First-principles data

We ran HSE06 on AlCoCuTi (space group F-43m, No. 216) (in the unit cell of TiIrCoAl) (remark: without LO-TO splitting) and found that its highest phonon wavenumber at q = 0 (without LO–TO splitting) is 296 cm^-1.